Calculated properties

| Compound | Symmetry | Case | Theory | Remark | Work function [eV] | experiment |
|---|---|---|---|---|---|---|
| TaIrSi | Pnma | (100) surface, ending in Ir over Si | r²SCAN | - | 4.92 | - |
| CeAu4Zn2 | I4/mmm | (211) surface, ending in Au over Zn | r²SCAN | - | 3.92 | - |
| orthorhombic Al$_3$Au$_2$PtZrHf$_2$(011) | Amm2, No. 38 | outermost layer Al, subsurface HfPtAl, Al, Au and Hf | r²SCAN | - | 4.07 | - |
| orthorhombic NbTaB(110) | Cmcm, No. 63 | outermost layer Nb, subsurface Ta | r²SCAN | - | 3.42 | - |
| BaCu9Ge4 | I4/mcm | (110) surface, ending in Ba over CuGe | r²SCAN | - | 2.02 | - |
| AlTa$_4$C$_3$ MAX phase(10$\bar{1}$0) | - | outermost layer Ta$_2$AlC$_2$, subsurface Ta$_4$C$_2$ | r²SCAN | - | 4.40 | - |
| Zr3O | P6322 | (10-10) surface, ending in Zr2O over 2 Zr | r²SCAN | - | 2.99 | - |
| orthorhombic TiBi$_3$O$_7$(111) | C222$_1$, No. 20 | outermost layer O, subsurface O and Bi$_2$O | r²SCAN | - | 5.84 | - |
| FeSi-type OsSi(111) | - | outermost layer Si, subsurface 3 Os | r²SCAN | - | 5.19 | - |
| Sc5Ga3 | C2/m | (13-2) surface, ending in Sc over ScGa | r²SCAN | - | 3.49 | - |
| hexagonal Co$_4$YB(10$\bar{1}$0) | P6/mmm, No. 191 | outermost layer Y$_2$Co$_2$, subsurface CoB | r²SCAN | - | 3.69 | - |
| Ca3Ga3Ge3O14 | P321 | (10-10) surface, ending in O over Ca | r²SCAN | - | 6.75 | - |
| cubic Sr$_6$Li$_{23}$(100) | Fm$\bar{3}$m, No. 225 | outermost layer half a plane of Li, subsurface Li$_3$Sr$_4$ | r²SCAN | - | 2.86 | - |
| XA-type CoFe$_2$Si(110) | - | outermost layer CoFe2Si, subsurface CoFe2Si | r²SCAN | - | 4.78 | - |
| Mn3B | Cmcm | (001) surface, ending in Mn over Mn | r²SCAN | - | 4.02 | - |
| Pd3CuAl4 | R3 | (10-11) surface, ending in CuAl over PdAl | r²SCAN | - | 4.33 | - |
| Co2TiGa | Fm-3m | (111) surface, ending in half a plane of Co over Ga | r²SCAN | - | 4.15 | - |
| hexagonal IrO$_3$(10$\bar{1}$1) | P6$_3$22, No. 182 | outermost layer half a plane of O, subsurface O, O and Ir | r²SCAN | - | 6.92 | - |
| tetragonal Co$_5$Ti$_3$B$_2$(100) | P4/mbm, No. 127 | outermost layer Ti, subsurface Co, Co, Ti, B, Co, TiCo and Co | r²SCAN | - | 4.35 | - |
| orthorhombic Zn$_3$PtBa$_2$(010) | Fmmm, No. 69 | outermost layer BaZn$_2$, subsurface BaPtZn | r²SCAN | - | 2.93 | - |
| D019 Fe$_3$Ge(10$\bar{1}$0) | - | outermost layer FeGe, subsurface 2 Fe | r²SCAN | - | 4.65 | - |
| Sm5Ir2 | C2/c | (001) surface, ending in SmIr over Sm | r²SCAN | - | 3.09 | - |
| tetragonal AuPt$_3$Mg$_4$(100) | P4/mmm, No. 123 | outermost layer Pt$_2$Au (out of Pt$_3$Au), subsurface 4 Mg | r²SCAN | - | 4.49 | - |
| cubic TiLaO$_3$(210) | Pm$\bar{3}$m, No. 221 | outermost layer TiO (out of TiO$_2$), subsurface LaO | r²SCAN | - | 2.76 | - |
| trigonal ordered Ba$_{0.5}$Ca$_{0.5}$AgAs(0001) | P$\bar{3}$m1, No. 164 | outermost layer half a plane of Ba, subsurface As | r²SCAN+rVV10 | The ionisation energy lies outside the usual range, so it may be wrong | 1.73 | - |
| orthorhombic Cu$_2$GeS$_3$(101) | Imm2, No. 44 | outermost layer 3 S, subsurface Ge | r²SCAN | - | 6.19 | - |
| orthorhombic W$_2$C(001) | Pbcn, No. 60 | outermost layer half a plane of C, subsurface W | r²SCAN | - | 5.23 | W2C (phase not stated): work function = 3.8 eV |
| orthorhombic Fe$_2$HfSi$_2$(010) | Pbcm, No. 57 | outermost layer Fe, subsurface Si | r²SCAN | - | 4.30 | - |
| orthorhombic AlY$_2$Ge$_3$(100) | Pnma, No. 62 | outermost layer half a plane of Y, subsurface half a plane of Ge, half a plane of Y and Ge | r²SCAN | - | 3.03 | - |
| Heusler SnMnPd$_2$(111) | - | outermost layer Mn, subsurface Pd | r²SCAN | - | 3.70 | - |
| monoclinic ordered Ge$_{0.3125}$Si$_{0.6875}$(112) | Cm, No. 8 | outermost layer Ge$_3$Si$_5$, subsurface Ge$_2$Si$_6$ | r²SCAN | - | 4.76 | - |
| Ba3As4 | Fdd2 | (101) surface, ending in 2 As over 3 Ba | r²SCAN+rVV10 | - | 3.61 | - |